Calculated properties

Task: estimate the r2SCAN with half a core hole result for an O atom (neighbours Ga at 1.85 Å (which has 5 O), Ga at 1.88 Å (5 O), Ga at 1.94 Å (4 O); 2.62 Å from the defect) at an O vacancy (charge 0; the missing O was bonded to 3 Ga; nearest metals Ga at 1.5 Å, Ga at 1.6 Å, Ga at 2.1 Å, Ga at 3.3 Å and Ga at 3.4 Å) in amorphous In-Ga mixed oxide with a molar In-to-Ga ratio of 1:5 (spectral broadening 1 eV, measured ZnO peak used as the energy calibration standard) (remark: such values missed their lab check; a learned potential made the glass).
Answer: leading-edge position of the O K-edge XAS at σ$_{abs}$ = 0.25 Mb 532.15 eV, O K-edge XAS intensity-weighted average energy (IWAE, 528–548 eV) 539.41 eV, O K-edge XAS peak position (1st of 3 peaks) 535.9 eV, O K-edge absorption peak energy (2nd of 3 peaks) 540.0 eV and position of the 3rd of 3 oxygen K-edge X-ray absorption peaks 545.0 eV

Task: estimate the r2SCAN with half a core hole result for an O atom (neighbours Zn at 1.91 Å (which has 4 O), Zn at 1.93 Å (4 O), Zn at 1.98 Å (4 O), Zn at 1.99 Å (4 O)) in amorphous In-Zn oxide (In:Zn = 1:3) (defect-free, quenched sample 7, 1 eV broadening, energy scale calibrated to ZnO's measured peak) (remark: such values missed their lab check; a learned potential made the glass).
Answer: leading-edge position of the O K-edge XAS at σ$_{abs}$ = 0.25 Mb 532.53 eV, O K-edge XAS intensity-weighted average energy (IWAE, 528–548 eV) 539.06 eV, O K-edge XAS peak position (1st of 3 peaks) 535.7 eV, O K-edge absorption peak energy (2nd of 3 peaks) 538.2 eV and position of the 3rd of 3 oxygen K-edge X-ray absorption peaks 545.1 eV

Q: What does r2SCAN with a full core hole give for an O atom (neighbours Ga at 1.88 Å (which has 4 O), Zn at 1.97 Å (4 O), Zn at 2.08 Å (4 O), In at 2.18 Å (6 O)) in amorphous 4:2:3 indium-gallium-zinc oxide (sample 5, generated by quenching, no defect introduced, smeared by 1 eV, energy axis anchored to the peak position measured for ZnO) (remark: such values missed their lab check; a learned potential made the glass)?
A: The leading-edge position of the O K-edge XAS at σ$_{abs}$ = 0.25 Mb is 532.52 eV, the O K-edge XAS intensity-weighted average energy (IWAE, 528–548 eV) is 538.53 eV, the O K-edge XAS peak position (1st of 3 peaks) is 534.6 eV, the O K-edge absorption peak energy (2nd of 3 peaks) is 537.8 eV and the position of the 3rd of 3 oxygen K-edge X-ray absorption peaks is 543.4 eV.

Q: What does LAK with a full core hole on r2SCAN geometries give for an O atom (neighbours In at 2.09 Å (which has 6 O), In at 2.19 Å (6 O), In at 2.20 Å (6 O), In at 2.30 Å (5 O); 2.88 Å from the defect) at an O vacancy (charge +2; the missing O was bonded to 4 In; nearest metals In at 1.8 Å, In at 2.3 Å, In at 2.5 Å, In at 2.8 Å and Ga at 3.5 Å) in amorphous In-Ga mixed oxide with a molar In-to-Ga ratio of 2:1 (spectral broadening 1 eV, measured ZnO peak used as the energy calibration standard) (remark: such values missed their lab check; a learned potential made the glass; includes a lasting rearrangement of the glass)?
A: The leading-edge position of the O K-edge XAS at σ$_{abs}$ = 0.25 Mb is 531.53 eV, the O K-edge XAS intensity-weighted average energy (IWAE, 528–548 eV) is 538.43 eV, the O K-edge XAS peak position (1st of 3 peaks) is 533.8 eV, the O K-edge absorption peak energy (2nd of 3 peaks) is 537.2 eV and the position of the 3rd of 3 oxygen K-edge X-ray absorption peaks is 546.7 eV.

Task: estimate the LAK with a full core hole on r2SCAN geometries result for an O atom (neighbours Ga at 1.88 Å (which has 4 O), Ga at 1.96 Å (5 O), Ga at 2.03 Å (5 O), In at 2.33 Å (6 O)) in amorphous In-Ga oxide (In:Ga = 1:2) (defect-free, quenched sample 3, 1 eV broadening, energy scale calibrated to ZnO's measured peak) (remark: such values missed their lab check; a learned potential made the glass).
Answer: leading-edge position of the O K-edge XAS at σ$_{abs}$ = 0.25 Mb 533.23 eV, O K-edge XAS intensity-weighted average energy (IWAE, 528–548 eV) 538.90 eV, O K-edge XAS peak position (1st of 3 peaks) 534.7 eV, O K-edge absorption peak energy (2nd of 3 peaks) 538.5 eV and position of the 3rd of 3 oxygen K-edge X-ray absorption peaks 545.4 eV

Task: estimate the LAK with a full core hole on r2SCAN geometries result for an O atom (neighbours Ga at 1.82 Å (which has 4 O), In at 2.07 Å (5 O), In at 2.09 Å (6 O)) in amorphous In-Ga mixed oxide with a molar In-to-Ga ratio of 1:1 (sample 7, generated by quenching, no defect introduced, smeared by 1 eV, energy axis anchored to the peak position measured for ZnO) (remark: such values missed their lab check; a learned potential made the glass).
Answer: leading-edge position of the O K-edge XAS at σ$_{abs}$ = 0.25 Mb 532.10 eV, O K-edge XAS intensity-weighted average energy (IWAE, 528–548 eV) 538.67 eV, O K-edge XAS peak position (1st of 3 peaks) 533.3 eV, O K-edge absorption peak energy (2nd of 3 peaks) 538.7 eV and position of the 3rd of 3 oxygen K-edge X-ray absorption peaks 547.4 eV

Q: What does r2SCAN with a full core hole give for an O atom (neighbours Ga at 1.85 Å (which has 4 O), Ga at 1.92 Å (5 O), Zn at 2.02 Å (4 O)) in amorphous Ga-Zn mixed oxide with a molar Ga-to-Zn ratio of 5:1 (sample 8, generated by quenching, no defect introduced, smeared by 1 eV, energy axis anchored to the peak position measured for ZnO) (remark: such values missed their lab check; a learned potential made the glass)?
A: The leading-edge position of the O K-edge XAS at σ$_{abs}$ = 0.25 Mb is 532.65 eV, the O K-edge XAS intensity-weighted average energy (IWAE, 528–548 eV) is 538.61 eV, the O K-edge XAS peak position (1st of 2 peaks) is 534.4 eV and the O K-edge absorption peak energy (2nd of 2 peaks) is 538.7 eV.

Q: What does r2SCAN with half a core hole give for an O atom (neighbours Ga at 1.90 Å (which has 4 O), Zn at 2.01 Å (4 O), In at 2.08 Å (5 O), Zn at 2.18 Å (5 O)) in amorphous In-Ga-Zn oxide (In:Ga:Zn = 5:1:6) (defect-free, quenched sample 5, 1 eV broadening, energy scale calibrated to ZnO's measured peak) (remark: such values missed their lab check; a learned potential made the glass)?
A: The leading-edge position of the O K-edge XAS at σ$_{abs}$ = 0.25 Mb is 532.00 eV, the O K-edge XAS intensity-weighted average energy (IWAE, 528–548 eV) is 538.70 eV, the O K-edge XAS peak position (1st of 2 peaks) is 535.5 eV and the O K-edge absorption peak energy (2nd of 2 peaks) is 539.9 eV.

Task: estimate the r2SCAN with a full core hole result for an O atom (neighbours Ga at 1.86 Å (which has 4 O), Zn at 1.88 Å (4 O), Zn at 1.98 Å (4 O)) in amorphous InGaZnO4 of low density (5.53 g/cm³) (defect-free, quenched sample 5, 1 eV broadening, energy scale calibrated to ZnO's measured peak) (remark: such values missed their lab check; a learned potential made the glass).
Answer: leading-edge position of the O K-edge XAS at σ$_{abs}$ = 0.25 Mb 532.19 eV, O K-edge XAS intensity-weighted average energy (IWAE, 528–548 eV) 538.71 eV, O K-edge XAS peak position (1st of 4 peaks) 533.9 eV, O K-edge absorption peak energy (2nd of 4 peaks) 535.9 eV, position of the 3rd of 4 oxygen K-edge X-ray absorption peaks 539.5 eV and energy position of peak 4 of 4 in the O K-edge X-ray absorption near-edge structure 544.6 eV

Task: estimate the LAK with a full core hole on r2SCAN geometries result for an O atom (neighbours Zn at 1.93 Å (which has 4 O), Zn at 1.95 Å (4 O), Zn at 2.00 Å (4 O), In at 2.22 Å (5 O)) in amorphous In-Ga-Zn oxide (In:Ga:Zn = 2:1:3) (defect-free, quenched sample 5, 1 eV broadening, energy scale calibrated to ZnO's measured peak) (remark: such values missed their lab check; a learned potential made the glass).
Answer: leading-edge position of the O K-edge XAS at σ$_{abs}$ = 0.25 Mb 531.85 eV, O K-edge XAS intensity-weighted average energy (IWAE, 528–548 eV) 538.57 eV, O K-edge XAS peak position (1st of 3 peaks) 534.5 eV, O K-edge absorption peak energy (2nd of 3 peaks) 537.4 eV and position of the 3rd of 3 oxygen K-edge X-ray absorption peaks 541.7 eV

Task: estimate the r2SCAN with half a core hole result for an O atom (neighbours Zn at 1.94 Å (which has 4 O), In at 2.09 Å (6 O), In at 2.27 Å (6 O), In at 2.30 Å (6 O)) in amorphous In-Zn mixed oxide with a molar In-to-Zn ratio of 2:1 (sample 3, generated by quenching, no defect introduced, smeared by 1 eV, energy axis anchored to the peak position measured for ZnO) (remark: such values missed their lab check; a learned potential made the glass).
Answer: leading-edge position of the O K-edge XAS at σ$_{abs}$ = 0.25 Mb 531.38 eV, O K-edge XAS intensity-weighted average energy (IWAE, 528–548 eV) 538.41 eV, O K-edge XAS peak position (1st of 4 peaks) 533.3 eV, O K-edge absorption peak energy (2nd of 4 peaks) 536.9 eV, position of the 3rd of 4 oxygen K-edge X-ray absorption peaks 540.8 eV and energy position of peak 4 of 4 in the O K-edge X-ray absorption near-edge structure 544.7 eV

Task: estimate the r2SCAN with half a core hole result for an O atom (neighbours Ga at 1.90 Å (which has 4 O), Ga at 1.91 Å (4 O), Zn at 1.95 Å (4 O), Zn at 2.27 Å (4 O); 1.59 Å from the defect) at an O vacancy (charge +2; the missing O was bonded to 1 In, 1 Ga and 2 Zn; nearest metals Zn at 2.1 Å, Zn at 2.3 Å, Ga at 2.3 Å, In at 2.6 Å and Ga at 2.9 Å) in amorphous 1:1:4 indium-gallium-zinc oxide (spectral broadening 1 eV, measured ZnO peak used as the energy calibration standard) (remark: such values missed their lab check; a learned potential made the glass).
Answer: leading-edge position of the O K-edge XAS at σ$_{abs}$ = 0.25 Mb 532.86 eV, O K-edge XAS intensity-weighted average energy (IWAE, 528–548 eV) 539.05 eV, O K-edge XAS peak position (1st of 3 peaks) 536.3 eV, O K-edge absorption peak energy (2nd of 3 peaks) 537.7 eV and position of the 3rd of 3 oxygen K-edge X-ray absorption peaks 544.5 eV

Task: estimate the r2SCAN with half a core hole result for an O atom (neighbours In at 1.97 Å (which has 5 O), In at 2.10 Å (6 O), In at 2.20 Å (5 O)) in amorphous In-Ga-Zn oxide (In:Ga:Zn = 10:1:1) (defect-free, quenched sample 5, 1 eV broadening, energy scale calibrated to ZnO's measured peak) (remark: such values missed their lab check; a learned potential made the glass).
Answer: leading-edge position of the O K-edge XAS at σ$_{abs}$ = 0.25 Mb 530.68 eV, O K-edge XAS intensity-weighted average energy (IWAE, 528–548 eV) 538.77 eV, O K-edge XAS peak position (1st of 3 peaks) 532.4 eV, O K-edge absorption peak energy (2nd of 3 peaks) 538.5 eV and position of the 3rd of 3 oxygen K-edge X-ray absorption peaks 544.9 eV

Q: What does r2SCAN with half a core hole give for an O atom (neighbours Ga at 1.85 Å (which has 4 O), Zn at 1.97 Å (4 O), Zn at 2.01 Å (4 O), Zn at 2.03 Å (3 O); 3.35 Å from the defect) at an O vacancy (charge 0; the missing O was bonded to 4 Zn; nearest metals Zn at 1.5 Å, Zn at 1.7 Å, Zn at 2.4 Å, Zn at 2.9 Å and Zn at 3.0 Å) in amorphous Ga-Zn mixed oxide with a molar Ga-to-Zn ratio of 1:5 (spectral broadening 1 eV, measured ZnO peak used as the energy calibration standard) (remark: such values missed their lab check; a learned potential made the glass; includes a lasting rearrangement of the glass)?
A: The leading-edge position of the O K-edge XAS at σ$_{abs}$ = 0.25 Mb is 532.63 eV, the O K-edge XAS intensity-weighted average energy (IWAE, 528–548 eV) is 538.97 eV and the energy position E$_{max}$ of the only O K-edge XAS maximum is 538.3 eV.

Q: What does r2SCAN with half a core hole give for an O atom (neighbours Zn at 1.99 Å (which has 4 O), Zn at 2.07 Å (4 O), In at 2.10 Å (5 O), In at 2.11 Å (5 O)) in amorphous In-Zn mixed oxide with a molar In-to-Zn ratio of 1:2 (sample 6, generated by quenching, no defect introduced, smeared by 1 eV, energy axis anchored to the peak position measured for ZnO) (remark: such values missed their lab check; a learned potential made the glass)?
A: The leading-edge position of the O K-edge XAS at σ$_{abs}$ = 0.25 Mb is 531.72 eV, the O K-edge XAS intensity-weighted average energy (IWAE, 528–548 eV) is 538.69 eV, the O K-edge XAS peak position (1st of 3 peaks) is 533.5 eV, the O K-edge absorption peak energy (2nd of 3 peaks) is 535.1 eV and the position of the 3rd of 3 oxygen K-edge X-ray absorption peaks is 538.1 eV.

Task: estimate the r2SCAN with a full core hole result for an O atom (neighbours In at 2.10 Å (which has 6 O), In at 2.15 Å (5 O), In at 2.29 Å (5 O), In at 2.42 Å (6 O)) in amorphous In-Zn oxide (In:Zn = 5:1) (defect-free, quenched sample 5, 1 eV broadening, energy scale calibrated to ZnO's measured peak) (remark: such values missed their lab check; a learned potential made the glass).
Answer: leading-edge position of the O K-edge XAS at σ$_{abs}$ = 0.25 Mb 531.36 eV, O K-edge XAS intensity-weighted average energy (IWAE, 528–548 eV) 538.10 eV, O K-edge XAS peak position (1st of 3 peaks) 533.2 eV, O K-edge absorption peak energy (2nd of 3 peaks) 539.6 eV and position of the 3rd of 3 oxygen K-edge X-ray absorption peaks 546.5 eV

Q: What does r2SCAN with half a core hole give for an O atom (of a hydroxyl; neighbours Ga at 1.87 Å (which has 4 O), In at 2.18 Å (6 O); H at 1.028 Å; 1.03 Å from the defect) at interstitial H (charge +1; as a hydroxyl; nearest metals Ga at 2.3 Å, Zn at 2.5 Å, Ga at 2.7 Å, In at 2.7 Å and Ga at 3.0 Å) in amorphous 3:2:1 indium-gallium-zinc oxide (spectral broadening 1 eV, measured ZnO peak used as the energy calibration standard) (remark: such values missed their lab check; a learned potential made the glass)?
A: The leading-edge position of the O K-edge XAS at σ$_{abs}$ = 0.25 Mb is 533.50 eV, the O K-edge XAS intensity-weighted average energy (IWAE, 528–548 eV) is 540.29 eV, the O K-edge XAS peak position (1st of 3 peaks) is 535.0 eV, the O K-edge absorption peak energy (2nd of 3 peaks) is 539.0 eV and the position of the 3rd of 3 oxygen K-edge X-ray absorption peaks is 542.0 eV.

Task: estimate the r2SCAN with a full core hole result for an O atom (neighbours Ga at 1.85 Å (which has 4 O), Ga at 1.87 Å (4 O), In at 2.12 Å (5 O); 2.42 Å from the defect) at an O vacancy (charge +2; the missing O was bonded to 2 In and 1 Ga; nearest metals Ga at 2.1 Å, In at 2.2 Å, In at 2.3 Å, In at 3.2 Å and Zn at 3.3 Å) in amorphous 3:1:1 indium-gallium-zinc oxide (spectral broadening 1 eV, measured ZnO peak used as the energy calibration standard) (remark: such values missed their lab check; a learned potential made the glass; includes a lasting rearrangement of the glass).
Answer: leading-edge position of the O K-edge XAS at σ$_{abs}$ = 0.25 Mb 532.43 eV, O K-edge XAS intensity-weighted average energy (IWAE, 528–548 eV) 538.52 eV and energy position E$_{max}$ of the only O K-edge XAS maximum 535.4 eV

Task: estimate the r2SCAN with a full core hole result for an O atom (neighbours In at 2.14 Å (which has 4 O), In at 2.15 Å (5 O), In at 2.29 Å (5 O), In at 2.37 Å (6 O)) in amorphous In-Ga mixed oxide with a molar In-to-Ga ratio of 3:1 (sample 6, generated by quenching, no defect introduced, smeared by 1 eV, energy axis anchored to the peak position measured for ZnO) (remark: such values missed their lab check; a learned potential made the glass).
Answer: leading-edge position of the O K-edge XAS at σ$_{abs}$ = 0.25 Mb 531.46 eV, O K-edge XAS intensity-weighted average energy (IWAE, 528–548 eV) 538.18 eV, O K-edge XAS peak position (1st of 3 peaks) 532.8 eV, O K-edge absorption peak energy (2nd of 3 peaks) 537.6 eV and position of the 3rd of 3 oxygen K-edge X-ray absorption peaks 544.0 eV

Task: estimate the LAK with a full core hole on r2SCAN geometries result for an O atom (neighbours Ga at 1.81 Å (which has 4 O), Zn at 1.90 Å (4 O), Zn at 1.90 Å (4 O); 3.13 Å from the defect) at an O vacancy (charge +2; the missing O was bonded to 2 Ga and 2 Zn; nearest metals Ga at 2.1 Å, Zn at 2.2 Å, Ga at 2.4 Å, Ga at 3.5 Å and Zn at 3.5 Å) in amorphous Ga-Zn mixed oxide with a molar Ga-to-Zn ratio of 2:1 (spectral broadening 1 eV, measured ZnO peak used as the energy calibration standard) (remark: such values missed their lab check; a learned potential made the glass; includes a lasting rearrangement of the glass).
Answer: leading-edge position of the O K-edge XAS at σ$_{abs}$ = 0.25 Mb 532.10 eV, O K-edge XAS intensity-weighted average energy (IWAE, 528–548 eV) 538.60 eV and energy position E$_{max}$ of the only O K-edge XAS maximum 537.5 eV

Task: estimate the r2SCAN with half a core hole result for an O atom (neighbours Zn at 1.90 Å (which has 3 O), In at 2.05 Å (5 O), Zn at 2.09 Å (4 O)) in amorphous In-Ga-Zn oxide (In:Ga:Zn = 2:2:1) (defect-free, quenched sample 7, 1 eV broadening, energy scale calibrated to ZnO's measured peak) (remark: such values missed their lab check; a learned potential made the glass).
Answer: leading-edge position of the O K-edge XAS at σ$_{abs}$ = 0.25 Mb 530.81 eV, O K-edge XAS intensity-weighted average energy (IWAE, 528–548 eV) 538.43 eV, O K-edge XAS peak position (1st of 4 peaks) 533.3 eV, O K-edge absorption peak energy (2nd of 4 peaks) 536.2 eV, position of the 3rd of 4 oxygen K-edge X-ray absorption peaks 538.9 eV and energy position of peak 4 of 4 in the O K-edge X-ray absorption near-edge structure 545.2 eV

Q: What does LAK with a full core hole on r2SCAN geometries give for an O atom (neighbours Ga at 1.79 Å (which has 4 O), Ga at 1.81 Å (5 O), Zn at 2.03 Å (4 O)) in amorphous Ga-Zn mixed oxide with a molar Ga-to-Zn ratio of 1:1 (sample 3, generated by quenching, no defect introduced, smeared by 1 eV, energy axis anchored to the peak position measured for ZnO) (remark: such values missed their lab check; a learned potential made the glass)?
A: The leading-edge position of the O K-edge XAS at σ$_{abs}$ = 0.25 Mb is 532.46 eV, the O K-edge XAS intensity-weighted average energy (IWAE, 528–548 eV) is 539.15 eV, the O K-edge XAS peak position (1st of 2 peaks) is 537.6 eV and the O K-edge absorption peak energy (2nd of 2 peaks) is 542.2 eV.

Q: What does r2SCAN with a full core hole give for an O atom (neighbours Ga at 1.83 Å (which has 4 O), Zn at 2.00 Å (4 O), Zn at 2.04 Å (4 O), In at 2.22 Å (5 O)) in amorphous 2:1:1 indium-gallium-zinc oxide (sample 7, generated by quenching, no defect introduced, smeared by 1 eV, energy axis anchored to the peak position measured for ZnO) (remark: such values missed their lab check; a learned potential made the glass)?
A: The leading-edge position of the O K-edge XAS at σ$_{abs}$ = 0.25 Mb is 532.55 eV, the O K-edge XAS intensity-weighted average energy (IWAE, 528–548 eV) is 538.78 eV, the O K-edge XAS peak position (1st of 3 peaks) is 534.2 eV, the O K-edge absorption peak energy (2nd of 3 peaks) is 537.5 eV and the position of the 3rd of 3 oxygen K-edge X-ray absorption peaks is 541.4 eV.

Q: What does r2SCAN with half a core hole give for an O atom (neighbours Zn at 1.91 Å (which has 4 O), Zn at 1.96 Å (5 O), Zn at 1.99 Å (5 O), Zn at 2.00 Å (5 O)) in amorphous Ga-Zn mixed oxide with a molar Ga-to-Zn ratio of 1:2 (sample 3, generated by quenching, no defect introduced, smeared by 1 eV, energy axis anchored to the peak position measured for ZnO) (remark: such values missed their lab check; a learned potential made the glass)?
A: The leading-edge position of the O K-edge XAS at σ$_{abs}$ = 0.25 Mb is 532.22 eV, the O K-edge XAS intensity-weighted average energy (IWAE, 528–548 eV) is 539.26 eV, the O K-edge XAS peak position (1st of 3 peaks) is 535.4 eV, the O K-edge absorption peak energy (2nd of 3 peaks) is 542.4 eV and the position of the 3rd of 3 oxygen K-edge X-ray absorption peaks is 544.0 eV.

Task: estimate the r2SCAN with a full core hole result for an O atom (neighbours Zn at 1.98 Å (which has 4 O), Zn at 2.07 Å (4 O), In at 2.14 Å (6 O), In at 2.24 Å (5 O)) in amorphous 1:1:2 indium-gallium-zinc oxide (sample 6, generated by quenching, no defect introduced, smeared by 1 eV, energy axis anchored to the peak position measured for ZnO) (remark: such values missed their lab check; a learned potential made the glass).
Answer: leading-edge position of the O K-edge XAS at σ$_{abs}$ = 0.25 Mb 531.63 eV, O K-edge XAS intensity-weighted average energy (IWAE, 528–548 eV) 538.28 eV, O K-edge XAS peak position (1st of 4 peaks) 533.8 eV, O K-edge absorption peak energy (2nd of 4 peaks) 536.5 eV, position of the 3rd of 4 oxygen K-edge X-ray absorption peaks 544.4 eV and energy position of peak 4 of 4 in the O K-edge X-ray absorption near-edge structure 547.2 eV

Task: estimate the r2SCAN with half a core hole result for an O atom (neighbours Zn at 1.94 Å (which has 4 O), Zn at 2.01 Å (4 O), Zn at 2.06 Å (4 O), In at 2.17 Å (6 O)) in amorphous 1:3:2 indium-gallium-zinc oxide (sample 8, generated by quenching, no defect introduced, smeared by 1 eV, energy axis anchored to the peak position measured for ZnO) (remark: such values missed their lab check; a learned potential made the glass).
Answer: leading-edge position of the O K-edge XAS at σ$_{abs}$ = 0.25 Mb 532.02 eV, O K-edge XAS intensity-weighted average energy (IWAE, 528–548 eV) 538.64 eV, O K-edge XAS peak position (1st of 3 peaks) 533.7 eV, O K-edge absorption peak energy (2nd of 3 peaks) 535.2 eV and position of the 3rd of 3 oxygen K-edge X-ray absorption peaks 538.6 eV

Task: estimate the r2SCAN with a full core hole result for an O atom (neighbours In at 2.08 Å (which has 6 O), In at 2.13 Å (5 O), In at 2.14 Å (6 O)) in amorphous In-Ga-Zn oxide (In:Ga:Zn = 2:3:1) (defect-free, quenched sample 1, 1 eV broadening, energy scale calibrated to ZnO's measured peak) (remark: such values missed their lab check; a learned potential made the glass).
Answer: leading-edge position of the O K-edge XAS at σ$_{abs}$ = 0.25 Mb 531.14 eV, O K-edge XAS intensity-weighted average energy (IWAE, 528–548 eV) 538.26 eV, O K-edge XAS peak position (1st of 2 peaks) 532.5 eV and O K-edge absorption peak energy (2nd of 2 peaks) 536.4 eV

Task: estimate the LAK with a full core hole on r2SCAN geometries result for an O atom (neighbours Ga at 1.91 Å (which has 5 O), Zn at 2.12 Å (4 O), In at 2.12 Å (5 O), In at 2.37 Å (6 O); 2.41 Å from the defect) at an O vacancy (charge +2; the missing O was bonded to 2 Ga and 1 Zn; nearest metals Ga at 1.9 Å, Zn at 2.1 Å, Ga at 2.6 Å, Ga at 3.4 Å and Ga at 3.4 Å) in amorphous 1:4:1 indium-gallium-zinc oxide (spectral broadening 1 eV, measured ZnO peak used as the energy calibration standard) (remark: such values missed their lab check; a learned potential made the glass; includes a lasting rearrangement of the glass).
Answer: leading-edge position of the O K-edge XAS at σ$_{abs}$ = 0.25 Mb 531.87 eV, O K-edge XAS intensity-weighted average energy (IWAE, 528–548 eV) 538.38 eV, O K-edge XAS peak position (1st of 3 peaks) 534.6 eV, O K-edge absorption peak energy (2nd of 3 peaks) 538.5 eV and position of the 3rd of 3 oxygen K-edge X-ray absorption peaks 545.6 eV

Task: estimate the r2SCAN with a full core hole result for an O atom (neighbours Zn at 1.91 Å (which has 3 O), Zn at 1.98 Å (4 O), Zn at 2.05 Å (4 O), In at 2.27 Å (5 O); 1.65 Å from the defect) at an O vacancy (charge +2; the missing O was bonded to 4 Zn; nearest metals Zn at 1.9 Å, Zn at 2.2 Å, Zn at 2.5 Å, Zn at 2.5 Å and Zn at 3.3 Å) in amorphous In-Zn oxide (In:Zn = 1:5) (1 eV broadening, energy scale calibrated to ZnO's measured peak) (remark: such values missed their lab check; a learned potential made the glass).
Answer: leading-edge position of the O K-edge XAS at σ$_{abs}$ = 0.25 Mb 532.00 eV, O K-edge XAS intensity-weighted average energy (IWAE, 528–548 eV) 538.60 eV, O K-edge XAS peak position (1st of 4 peaks) 533.8 eV, O K-edge absorption peak energy (2nd of 4 peaks) 538.7 eV, position of the 3rd of 4 oxygen K-edge X-ray absorption peaks 543.9 eV and energy position of peak 4 of 4 in the O K-edge X-ray absorption near-edge structure 546.7 eV

Task: estimate the LAK with a full core hole on r2SCAN geometries result for a random O atom in amorphous In-Ga-Zn oxide (In:Ga:Zn = 3:1:2) (defect-free) (remark: such values missed their lab check; a learned potential made the glass).
Answer: mean of 56 site-resolved O K-edge NEXAFS onsets (threshold of 0.25 Mb, spectra broadened by 1 eV and calibrated to the experimental peak of ZnO) 531.76 eV, lowest O K-edge XAS onset energy among 56 sites (at a cross section of 0.25 Mb, broadened by 1 eV, aligned to the experimental ZnO peak) 530.82 eV, O K-edge onset (σ = 0.25 Mb, 1 eV broadening, calibrated to expt. ZnO peak, max. of 56 sites) 532.84 eV, 1σ(E$_{onset}$) for O K-edge absorption over 56 sites 0.45 eV, mean O K-edge onset energy of the 3 sites coordinated by 2 In and 1 Ga (at a cross section of 0.25 Mb, 1 eV broadening, aligned to the experimental ZnO peak) 531.71 eV and O K-edge XAS onset energy averaged over the 4 sites coordinated by 2 In, 1 Ga and 1 Zn (at a cross section of 0.25 Mb, broadened by 1 eV, aligned to the experimental ZnO peak) 532.05 eV

Q: What does r2SCAN with half a core hole give for the O atom (of those within 4 Å) whose 1s level changes most at an O vacancy (charge +2) in amorphous In-Ga-Zn oxide (In:Ga:Zn = 4:1:1) (remark: such values missed their lab check; a learned potential made the glass; some sites include a lasting rearrangement of the glass)?
A: The mean O K-edge NEXAFS onset of the 5 sites having 3 In as bonded neighbours (threshold of 0.25 Mb, spectra broadened by 1 eV and calibrated to the experimental peak of ZnO) is 530.83 eV, the mean O K-edge NEXAFS onset of the 6 sites having 4 In as bonded neighbours (threshold of 0.25 Mb, spectra broadened by 1 eV and calibrated to the experimental peak of ZnO) is 531.12 eV, the O K-edge XAS onset energy averaged over the 4 sites coordinated by 1 In, 1 Ga and 1 Zn (at a cross section of 0.25 Mb, broadened by 1 eV, aligned to the experimental ZnO peak) is 531.46 eV, the E$_{centroid}$ (O K-edge XAS, 528–548 eV, 1 eV broadening, calibrated to expt. ZnO peak, avg. of 31 sites) is 538.46 eV, the center of gravity of the O K-edge absorption spectrum between 528 and 548 eV (broadened by 1 eV, calibrated against the measured peak of ZnO, lowest of 31 sites) is 537.91 eV and the normalized first moment of the O K-edge XAS over 528–548 eV (1 eV broadening, energy axis aligned to the experimental ZnO peak, highest of 31 sites) is 539.17 eV.

Q: What does r2SCAN with half a core hole give for an O atom (neighbours Ga at 1.79 Å (which has 4 O), Ga at 1.88 Å (5 O), Ga at 1.99 Å (5 O); 1.44 Å from the defect) at an O vacancy (charge +2; the missing O was bonded to 3 Ga; nearest metals Ga at 1.6 Å, Ga at 2.1 Å, Ga at 2.2 Å, Ga at 3.1 Å and Ga at 3.3 Å) in amorphous Ga$_{2}$O$_{3}$ (spectral broadening 1 eV, measured ZnO peak used as the energy calibration standard) (remark: such values missed their lab check; a learned potential made the glass; includes a lasting rearrangement of the glass)?
A: The leading-edge position of the O K-edge XAS at σ$_{abs}$ = 0.25 Mb is 533.26 eV, the O K-edge XAS intensity-weighted average energy (IWAE, 528–548 eV) is 539.34 eV, the O K-edge XAS peak position (1st of 4 peaks) is 535.4 eV, the O K-edge absorption peak energy (2nd of 4 peaks) is 537.9 eV, the position of the 3rd of 4 oxygen K-edge X-ray absorption peaks is 541.3 eV and the energy position of peak 4 of 4 in the O K-edge X-ray absorption near-edge structure is 545.6 eV.